DFT results

Si(001)-2x1:H, neutral Te atom on Si's site, A = 2.36 nm² per surface cell | rev-vdW-DF2//r2SCAN+rVV10 (remark: r2SCAN+rVV10 missed its lab check; includes a rearrangement of the surface) | E(layer 3, under a dimer row) − E(layer 9): -0.29 eV
bare Ru(0001), F atom (bonded to C) of intact adsorbed CF, coverage 0.99 per nm² | r2SCAN+rVV10 | bonded F–C distance: 1.33 Å | z − z(top heavy atom of the adsorbate-free surface): 2.6 Å